{"formula": "BaSiO3", "sg": "P212121", "xc": "HSE06 with spin-orbit coupling where it matters, over all directions", "electron band mass [m0]": 0.44}
{"formula": "KHoS₂", "sg": "R3̄m, #166", "xc": "r²SCAN, without spin-orbit coupling, over all directions", "electron band mass [m0]": 0.56}
{"formula": "Mg₂Ge₃O₈", "sg": "R3̄m, #166", "xc": "HSE06 with spin-orbit coupling where it matters, over all directions", "electron band mass [m0]": 0.33}
{"formula": "ScGaO₃", "sg": "P6₃cm, #185", "xc": "HSE06 with spin-orbit coupling where it matters, over all directions", "electron band mass [m0]": 0.44}